DFT results

HSE06-D3(BJ)//r2SCAN+rVV10 with a ωB97M-V cluster correction predicts that the reaction SiH3* + H* → SiH2* + H2(g) (elimination from an adsorbed fragment; the group's H leaves with the other site's H) at two neighbouring rebonded atoms at a step's foot (Si-SiH3 and Si-H) on otherwise H-terminated Si(001)-(2×1) with rebonded SB steps (4.73 nm² cell) (remark: not checked against measurements) has a barrier height of 3.36 eV and an Ea,rev (from adsorbed products) of 2.07 eV.
optB88-vdW//r2SCAN+rVV10 predicts that the reaction AlMe3 → AlC2H6* + CH3* (AlMe3 = trimethylaluminium) on amorphous SiO2 with 4.1 OH per nm² (1.45 nm² cell) (remark: r2SCAN+rVV10 missed its lab check on barriers; one patch of a glass that a learned potential made; the slab has a lower form) has a transition-state energy relative to the adsorbed state of 2.67 eV and a transition-state energy relative to the separated reactants of 1.59 eV.